Computed values

| compound | system | method | remark | photon energy at which the O K-edge absorption cross section first reaches 0.25 Mb [eV] | normalized first moment of the O K-edge XAS spectrum over 528–548 eV [eV] | O K-edge XANES peak energy (peak 1 of 3) [eV] | O K-edge absorption peak energy (2nd of 3 peaks) [eV] | O K-edge absorption peak energy (3rd of 3 peaks) [eV] |
|---|---|---|---|---|---|---|---|---|
| amorphous phase of In-Ga-Zn-O with 2:1:3 cation stoichiometry | O atom (neighbours Ga at 1.84 Å (which has 4 O), Zn at 2.00 Å (5 O), Zn at 2.05 Å (4 O), Ga at 2.14 Å (5 O)), defect-free, melt-quenched sample 7, broadened by 1 eV, energy scale aligned to the experimental peak of ZnO | r2SCAN with half a core hole | such values missed their lab check; a learned potential made the glass | 531.80 | 539.17 | 533.5 | 536.1 | 539.1 |